{"compound": "SiO2(101) surface (α-cristobalite) bearing 4.9 OH/nm² as single silanols", "system": "reaction O-SiH2I* + NH3 → O-SiH2(NH2)* + HI (co-reactant's ligand exchange; following O-H* + SiH2I2 → O-SiH2I* + HI; the grafted Si is bonded to one O of the surface), 1.63 nm² simulation cell", "method": "r2SCAN+rVV10", "zero-point correction to the adsorption energy before reaction [eV]": 0.09, "zero-point correction to the reaction energy (from the separated reactants to the separated products) [eV]": -0.06}
{"compound": "dimerized Si(100)-(2×1) with one terminal Si-Cl bond per dimer atom", "system": "etch step (*Si)2(*SiCl)SiCl + CF2(g) → (*Si)2SiCl-CF2-*SiCl (CF2 inserting into the Si-Si dimer bond), lateral cell size: 1.18 nm²", "method": "r2SCAN+rVV10", "zero-point correction to the adsorption energy before reaction [eV]": 0.02, "zero-point correction to the reaction energy (from the separated reactants to the product) [eV]": 0.10}
{"compound": "amorphous HfO2 with 6.7 OH per nm²", "system": "reaction O-H* + Ti(OiPr)4 → O-Ti(OiPr)3* + iPrOH (first ligand exchange), 1.19 nm² cell", "method": "r2SCAN+rVV10", "remark": "one patch of a glass that a learned potential made", "zero-point correction to the adsorption energy before reaction [eV]": 0.01, "zero-point correction to the reaction energy (from the separated reactants to the separated products) [eV]": 0.04}